amorphous SiO2 with 4.1×10¹⁴ OH/cm², reaction O-H* + RuCp2 → O-Ru(C5H5)* + CpH (RuCp2 = bis(cyclopentadienyl)ruthenium) at a full inhibitor layer of acetic acid (bound by AcOH + OH* → C2H3O2* + H2O; 3.4 per nm²), slab cell with a surface area of 1.45 nm²
functional: rev-vdW-DF2//r²SCAN+rVV10
remark: not checked against measurements; an unconfirmed saddle; one patch of a glass that a learned potential made; the slab has a lower form
transition-state energy referenced to the reactants at infinite separation: 2.66 eV
E_TS − E_IS, with the adsorbed state as initial state (IS): 3.25 eV
change in transition-state energy on inhibition, inhibited minus uninhibited, most favourable site on each surface: 2.01 eV